PBEsol on r²SCAN geometries gives Ta dissolved in WSi2 [I4/mmm, #139] (chemical-potential range limited by precipitation of the pure elements or by vacancies forming spontaneously, without other compounds as competing phases) (remark: the same calculation in r2SCAN missed its lab check; may not be converged with the cell's size; this route is in doubt) an activation energy for W-vacancy-mediated diffusion at equilibrium under W-rich conditions, referenced to the most stable site of 10.09 eV and an activation energy for W-vacancy-mediated diffusion at equilibrium under Si-rich conditions, referenced to the most stable site of 8.75 eV.
RPBE on r²SCAN geometries gives Ag dissolved in W2C [P-31m, #162] (chemical-potential range limited by precipitation of the pure elements or by vacancies forming spontaneously, without other compounds as competing phases) (remark: the same calculation in r2SCAN missed its lab check) an activation energy for W-vacancy-mediated diffusion at equilibrium under W-rich conditions, referenced to the most stable site of 4.23 eV and an activation energy for W-vacancy-mediated diffusion at equilibrium under C-rich conditions, referenced to the most stable site of 4.18 eV.
r2SCAN gives Ag dissolved in WC [P-6m2, #187] (chemical-potential range limited by precipitation of the pure elements or by vacancies forming spontaneously, without other compounds as competing phases) (remark: this method missed its lab check) an activation energy for W-vacancy-mediated diffusion at equilibrium under W-rich conditions, referenced to the most stable site of 9.49 eV and an activation energy for W-vacancy-mediated diffusion at equilibrium under C-rich conditions, referenced to the most stable site of 9.03 eV.